We ran rev-vdW-DF2//r2SCAN+rVV10 on the reaction Zr(C2H5)2* + 2 F* → Zr vacancy + ZrF2(C2H5)2(g) at a top Zr atom (originally bonded to 6 F; already out on the surface, 6.4 Å from its lattice site) on m-ZrO<sub>2</sub>(-111) fluorinated to 18.0 F per nm² (restructured surface, 1.33 nm² supercell) (remark: not checked against measurements; the surface has many rebuilt forms, and lower ones may exist; the surface is metastable, as it has a lower form) and found that its ΔE<sub>des</sub> of the etch product is 1.88 eV.

We ran RPBE//r2SCAN+rVV10 on the reaction MgCl2(N2H4)2* + 2 H* (on O) → Mg vacancy holding 2 H + MgCl2(N2H4)2(g) at a top Mg atom (originally bonded to 5 O) on MgO(100) at zero adsorbate coverage (1.41 nm² surface cell) (remark: not checked against measurements; a state may be metastable) and found that its ΔE<sub>des</sub> of the etch product is 0.98 eV.

We ran ωB97M-V//r2SCAN+rVV10 on the reaction ZrH2* + 2 F* → Zr vacancy + ZrH2F2(g) at a top Zr atom (originally bonded to 6 F) on β-ZrF<sub>4</sub>(-111) surface (1.80 nm² surface cell) (remark: not checked against measurements) and found that its ΔE<sub>des</sub> of the etch product is 2.65 eV.

We ran RPBE//r2SCAN+rVV10 on the reaction Li(OH)* → Li vacancy + Li(OH)(g) at a top Li atom (originally bonded to 5 F) on (100) facet of LiF (1.18 nm² surface cell) (remark: not checked against measurements) and found that its ΔE<sub>des</sub> of the etch product is 2.95 eV.

We ran r2SCAN+rVV10 on the reaction Al(TMEDA)* + 3 F* → Al vacancy + AlF3(TMEDA)(g) (TMEDA = tetramethylethylenediamine) at a top Al atom (originally bonded to 5 F) on AlF<sub>3</sub> (amorphous) (1.39 nm² surface cell) (remark: not checked against measurements; a state may be metastable; one site of one small amorphous model) and found that its ΔE<sub>des</sub> of the etch product is 4.19 eV.

We ran HSE06-D3(BJ)//r2SCAN+rVV10 on the reaction Al(SCH3)3* → Al vacancy + Al(SCH3)3(g) at a top Al atom (originally bonded to 3 F and 3 O) on fluorinated (0001)-oriented alpha-phase Al<sub>2</sub>O<sub>3</sub>, fluorine areal density 10.2×10¹⁴ cm⁻² (restructured surface, 1.37 nm² supercell) (remark: not checked against measurements; a state may be metastable; the surface has many rebuilt forms, and lower ones may exist) and found that its ΔE<sub>des</sub> of the etch product is 6.06 eV.

We ran r2SCAN+rVV10 on the reaction Zr(OH)2* + 2 F* → ZrF2(OH)2(g) at the added Zr atom (originally bonded to 6 F) on β-ZrF4(100) with one added ZrF4 unit (1.54 nm² cell) (remark: not checked against measurements) and found that its ΔE<sub>des</sub> of the etch product is 2.71 eV.

We ran r2SCAN+rVV10 on the reaction Ga(tfac)2* + F* → Ga vacancy + GaF(tfac)2(g) (tfac = trifluoroacetylacetonate) at a top Ga atom (originally bonded to 5 F) on GaF3(01-12) at its fivefold site (2.01 nm² cell) (remark: not checked against measurements; a state may be metastable) and found that its ΔE<sub>des</sub> of the etch product is 4.41 eV.